tetragonal tin dioxide [P42/mnm, #136] (rutile-type, [110] uniaxial tension, all other stress components relaxed) was studied in r2SCAN (remark: past the first instability in r2SCAN), where its smallest tin–oxygen separation at maximum stress between atoms that were neighbours at zero strain equals 2.02 angstrom and its longest Sn-O distance at maximum stress among pairs that are neighbours in the undeformed lattice equals 2.47 angstrom.
Within transition-state theory on r²SCAN+rVV10, the reaction SiH3CH3(g) → SiH3* + CH3* (dissociative adsorption) at the two atoms of the upper terrace's last dimer (bare Si and bare Si) on stepped Si(001)-(2×1) with rebonded SB steps, H-terminated except at the reaction site (4.73 nm² supercell) (remark: this method missed its lab check on barriers; a bare dimer is flat rather than buckled in some state) is found to have a lg(k/s⁻¹), adsorbed state → TS, at 800 °C of 6.7.
Within r²SCAN on r²SCAN+rVV10 geometries, a Mo atom (bonded to 6 F, and to O of the surface) of intact adsorbed MoF6 on bare wurtzite ZnO(10-10) (coverage 0.75 per nm²) (remark: at best metastable, as a reacted form is lower; a bond of the surface opens) is found to have an atoms-in-molecules (AIM) charge on Mo in the ground state of 3.06 e.
The Ti–Mg complex (Ti_Al–Mg_Al) in 2H-aluminum nitride (charge +1, spin 1/2, about Cs symmetry, nucleus: N with 4 Al at 1.89 to 1.90 Å, 2.9 Å from the atom with the most spin, mean of 2 alike) was studied in DD-PBE0 on HSE06 geometries, where its ¹⁴N Fermi contact hyperfine constant equals 2.47 MHz, its axial part b of the ¹⁴N hyperfine interaction (A∥ = a_iso + 2b) equals 3.26 MHz, its ¹⁴N nuclear quadrupole coupling constant equals 0.39 MHz and its ∫(ρ↑ − ρ↓) dV over the atom's Voronoi cell equals 0.058 electrons.
Within r²SCAN+rVV10, the reaction O-SiH(NMe2)2* + NH3 → O-Si(NH2)(NMe2)2* + H2 (co-reactant's ligand exchange; following O-H* + SiH(NMe2)3 → O-SiH(NMe2)2* + HNMe2; the grafted Si is bonded to one O of the surface) on α-cristobalite SiO2(101) with 4.9 single silanols per nm² (1.63 nm² cell) is found to have a lower bound on the magnitude of the unstable-mode frequency at the transition state of 564 cm⁻¹.
oxygen vacancy near the a-HfO2/a-Al2O3 interface (3.0 Å into the a-HfO2 layer from interface 1, bonded to 3 Hf, E_F at E_V(a-HfO2), reference: O2 molecules) was studied in r2SCAN (remark: one site in one model; not converged with the cell's size; a lower structure may be missing; not checked against measurements), where its ΔH_f (q = +2) equals -0.06 eV.
Cu on the Si site at the tetragonal MoSi2(110)‖β-Si3N4(0001) coincidence interface (substitutional solute on the Si sublattice at 3.4 Å from the interfacial plane, 0.53 nm² per solute, 3:1 supercell matching, rotation 29.9°, in-plane strain in Si3N4 of 3.1% and 2.8%) was studied in r2SCAN (remark: not checked against measurements; an idealized interface, with no sites tried inside the Si3N4), where its solute binding energy relative to a substitutional site in bulk MoSi2, negative if bound equals 0.85 eV.
Within rev-vdW-DF2//r²SCAN+rVV10, the reaction O-H* + SiH2Cl2 → O-SiH2Cl* + HCl (first ligand exchange) on hydroxylated bixbyite In2O3(111), with 3.4 bridging OH per nm² (1.78 nm² cell) (remark: not checked against measurements; other bonds change too) is found to have a final-state energy with the by-product desorbed, referenced to the isolated reactants of -0.47 eV.
Within PBEsol on r²SCAN geometries, Sc replacing Hf in cubic hafnium nitride [Fm-3m, #225] (remark: not checked against measurements) is found to have a solution energy of Sc relative to bulk Sc and bulk Hf of -0.84 eV.
An O atom (bonded to 1 In and 4 Zn; 3.24 Å from the defect) at an O vacancy with one H 2.4 Å away (charge -1; as H on metal; the missing O was bonded to 1 In and 3 Zn; the metals nearest to the vacant site are In at 1.7 Å, Zn at 1.8 Å, Zn at 2.0 Å, Zn at 2.3 Å and In at 3.3 Å) in amorphous In-Zn oxide (In:Zn = 1:3) was studied in r2SCAN (remark: such values missed their lab check; a learned potential made the glass; it may ionize in a larger cell; metals trap two of the electrons, and in HSE06 such forms are almost never as stable as charge +1), where its C_Q (e²qQ/h) of ¹⁷O equals 2.43 MHz and its electric-field-gradient (EFG) asymmetry η equals 0.21.
The Mg–Mg complex (Mg_Hf–Mg_Hf) in ferroelectric orthorhombic hafnium oxide (charge -1, spin 1/2, about C1 symmetry, nucleus: Hf with 7 O at 2.04 to 2.50 Å, 3.25 Å from the atom with the most spin) was studied in r²SCAN on HSE06 geometries (remark: this charge is never the stable one; the electron may be partly the host's own; the isotropic part lacks core polarization), where its ¹⁷⁷Hf isotropic hyperfine parameter a_iso equals -1.74 MHz and its dipolar ¹⁷⁷Hf hyperfine coupling constant T (A∥ = a_iso + 2T) equals 2.18 MHz.
Within r²SCAN + T-matrix and Boltzmann transport, Co replacing C in 3C-silicon carbide [F-43m, #216] (off-site Co (Co_i-vacancy-like), q = +2, spin moment 1 μ_B per defect, n_def = 1×10²⁰ cm⁻³, carrier scattering not included) (remark: this method missed its lab check on dopants that give free carriers; the defect's scattering is probably a little low; leaves out scattering by the defect's spin or reorientation; rough, as a distortion around the defect is nearly unstable) is found to have a mean phonon relaxation rate due to defect scattering at 2 THz of 9.9 ns⁻¹, a mean phonon relaxation rate due to defect scattering at 3 THz of 33 ns⁻¹, a mean phonon relaxation rate due to defect scattering at 4 THz of 230 ns⁻¹, a mean phonon relaxation rate due to defect scattering at 6 THz of 180 ns⁻¹, a mean phonon relaxation rate due to defect scattering at 8 THz of 180 ns⁻¹ and a mean phonon relaxation rate due to defect scattering at 12 THz of 150 ns⁻¹.
polar orthorhombic (Pca21) HfO2 with La on 12.5% of the cation sites and compensating vacancies on 3.12% of the O sites (clamped to the polar phase's (111) plane at +2% biaxial strain, in its own lowest orientation, one quasi-random Hf28La4O62 cell) was studied in LDA (remark: not checked against measurements; the best-oriented polar phase is strongly distorted), where its shortest pseudocubic lattice parameter equals 5.125 angstrom, its median of the three pseudocubic lattice parameters equals 5.130 angstrom and its longest edge of the pseudocubic cell equals 5.215 angstrom.
A Ga atom (bonded to 4 O; 2.80 Å from the defect) at an O vacancy with one H 2.4 Å away (charge -1; as H on metal; the missing O was bonded to 2 Ga and 1 Zn; the metals nearest to the vacant site are Ga at 1.5 Å, Zn at 1.7 Å, Ga at 2.1 Å, Ga at 2.6 Å and Ga at 2.9 Å) in a-Ga-Zn-O (cation ratio Ga:Zn = 5:1) was studied in r2SCAN (remark: such values missed their lab check; a learned potential made the glass; metals trap two of the electrons), where its C_Q (e²qQ/h) of ⁷¹Ga equals -23.0 MHz and its electric-field-gradient (EFG) asymmetry η equals 0.68.
tetragonal (P42/nmc) ZrO2 with Y on 6.25% of the cation sites and W on 3.12% of the cation sites (stress-free, one quasi-random Zr29Y2WO64 cell) was studied in HSE06 on r²SCAN+rVV10 geometries (remark: not checked against measurements), where its calculated band gap (counting any defect levels) equals 4.4 eV.
Si occupying one C site near the interface between (11-20)-oriented 4H-SiC and its SiO2 overlayer (in 4H-SiC, 6.8 Å from interface 1, site coordinated by 4 Si) was studied in TASK (remark: one site in one model; the same calculation in HSE06 missed its lab check), where its U_eff = E(q+1) + E(q−1) − 2E(q) at q = +1 equals 0.42 eV.
Within HSE06, an interfacial N dangling bond backed by two Ga and one Al, with F added, in SiO2 on the polar faces of Al0.25Ga0.75N (1.1 Å deep in Al0.25Ga0.75N, interface 2, N-face (000-1) Al0.25Ga0.75N/SiO2) (remark: one site in one model; the site was built around H, so may be tight; a lower structure may be missing; not checked against measurements) is found to have a binding energy of F relative to an interstitial F 4.8 Å into the Al0.25Ga0.75N, E_F at the VBM of Al0.25Ga0.75N (positive = bound) of 3.20 eV and an E_b (positive = bound) vs. F_i at 4.8 Å depth in Al0.25Ga0.75N, E_F = (E_V + E_C)/2 of Al0.25Ga0.75N of 1.23 eV.
The vacancy–W complex (V_O–W_Hf) in HZO [Pc, #7] (polar orthorhombic phase, Hf and Zr in alternate (001) planes, charge 0, spin 1, on the O site with 2 Hf and 2 Zr at a mean 2.19 Å, about C1 symmetry, nucleus: Hf with 6 O at 2.01 to 2.22 Å, 3.52 Å from the atom with the most spin) was studied in PBEsol on HSE06 geometries (remark: hardly checked against measurements for such a metal; the isotropic part lacks core polarization), where its ¹⁷⁷Hf isotropic hyperfine parameter a_iso equals -6.09 MHz and its dipolar ¹⁷⁷Hf hyperfine coupling constant T (A∥ = a_iso + 2T) equals -0.33 MHz.
Within LAK on r²SCAN geometries, an O atom (bonded to 1 In and 2 Ga; 2.87 Å from the defect) at an O vacancy (charge +2; the missing O was bonded to 1 In and 1 Ga; nearest metals In at 2.3 Å, Zn at 2.9 Å, Ga at 3.1 Å, In at 3.2 Å and In at 3.3 Å) in melt-quenched amorphous InGaZnO4 (quench rate 3 K/ps) (remark: such values missed their lab check; a learned potential made the glass; includes a lasting rearrangement of the glass) is found to have a C_Q (e²qQ/h) of ¹⁷O of 4.84 MHz.
The C–S complex (C_i–S_C) in diamond (carbon) (charge +1, spin 1/2, about C1 symmetry, nucleus: C with 3 C at 1.33 to 1.44 Å, part of the defect and with the most spin) was studied in HSE06, where its ¹³C isotropic hyperfine parameter a_iso equals 89.6 MHz, its anisotropic ¹³C HFC A_aniso (A∥ = A_iso + 2A_aniso) equals 78.9 MHz, its ∫(ρ↑ − ρ↓) dV over the atom's Voronoi cell equals 0.657 electrons, its site-projected net spin of s character (PAW sphere) equals 0.027 electrons and its spin-up minus spin-down p occupation in the atom's PAW sphere equals 0.426 electrons.
Within r²SCAN+rVV10//rev-vdW-DF2, the reaction SiH3CH3* → SiH2CH3* + H* on Si-terminated CoSi2(111) precovered with 6.3 CH2CHCH2 per nm² (1.12 nm² cell) (remark: the same calculation in rev-vdW-DF2 missed its lab check on clean surfaces' barriers; the surface itself rearranges; the search may have missed a lower arrangement of the layer; no saddle was found on the path) is found to have a top of the proposed energy profile, referenced to the adsorbed reactant of 2.34 eV and a top of the proposed energy profile, with the gas-phase reactant as the zero of energy of 2.00 eV.
A C atom (in C5H7CuO2; bonded to O and 2 C; one of 2 alike) of the adsorbed product of the step Cu(acac)2 → Cu(acac)* + acac* on clean Ir(111) (surface coverage 0.98 nm⁻²) was studied in r²SCAN ΔSCF on r²SCAN+rVV10 geometries (remark: not checked against measurements; the product may have lower forms), where its carbon 1s chemical shift (initial-state part, relative to carbon bonded to 4 H in CH4 vapour, after adding the work function of the surface without adsorbates) equals 4.21 eV.
The Mn–In complex (Mn_Ga–In_Ga) in wurtzite gallium nitride (charge -1, spin 5/2, about Cs symmetry, nucleus: In with 4 N at 2.08 to 2.11 Å, part of the defect, 3.21 Å from the atom with the most spin) was studied in HSE06 (remark: the isotropic part lacks core polarization), where its Fermi contact hyperfine parameter a of ¹¹⁵In equals 8.42 MHz and its axial hyperfine parameter b for indium-115 (with A∥ = a + 2b) equals 0.61 MHz.
Within rev-vdW-DF2//r²SCAN+rVV10, the reaction N2H4 → NH2* + NH2* (dissociative adsorption) on clean Ni(111) (0.83 nm² supercell) (remark: r2SCAN+rVV10 missed its lab check on barriers) is found to have an activation energy from the adsorbed state of 0.52 eV, a relative energy of the transition state (zero = separated reactants) of -0.72 eV and a reverse activation barrier E_a(rev) of 1.91 eV.